DFT results

## ZnNiLa2S6 in R-3, ε_biax = +1% in the (0001) plane
PBE results
strain along the (0001) plane normal: -1.208 %

## wurtzite CuCl in P63mc, +0.5% biaxial strain in the (0001) plane
PBE results
strain along the (0001) plane normal: -0.506 %

## In4O4SeS in P-6m2, ε_biax = -0.5% in the (0001) plane
r2SCAN results
strain along the (0001) plane normal: 0.463 %

## TbCuIn in P-62m, -1.5% biaxial strain in the (0001) plane
PBEsol results
strain along the (0001) plane normal: 1.946 %

## MoTiS2Se2 in P3m1, ε_biax = +1.5% in the (0001) plane
rVV10 results
strain along the (0001) plane normal: -0.721 %

## Co4GeSi3 in R3, ε_biax = -1.5% in the (0001) plane
r2SCAN results
strain along the (0001) plane normal: 1.216 %

## delafossite-type copper tantalum nitride, ε_biax = +2.4% in the (0001) plane
r2SCAN results
strain along the (0001) plane normal: -1.225 %

## Sn2S2SeTe in P3m1, +1% biaxial strain in the (0001) plane
PBE+D3(BJ) results
strain along the (0001) plane normal: -1.019 %

## ZnMgGe2O6 in R3, ε_biax = +3% in the (0001) plane
PBEsol results
strain along the (0001) plane normal: -1.856 %

## CuCrS2 in R3m, +1% biaxial strain in the (0001) plane
r2SCAN results
strain along the (0001) plane normal: -0.627 %

## In2AlSbAs2 in P3m1, +0.8% biaxial strain in the (0001) plane
PBEsol results
strain along the (0001) plane normal: -0.472 %

## ZnCdSSe in P3m1, ε_biax = -1% in the (0001) plane
PBE results
strain along the (0001) plane normal: 0.667 %